First-principles data

A C atom (in a molecule with no bond to the surface; bonded to 3 H and C; 0.5 Å below the adsorbate-free surface's top heavy atom) of intact adsorbed GaEt3 on amorphous SiO2 with 4.1 OH per nm² (coverage 0.69 per nm²) was studied in PBEsol ΔSCF on r2SCAN+rVV10 geometries (remark: not checked against measurements; one small patch, and a learned potential made the glass; the surface is metastable, as it has a lower form), where its C 1s binding energy shift relative to C bonded to 3 H and C in gas-phase GaEt3 equals -0.50 eV.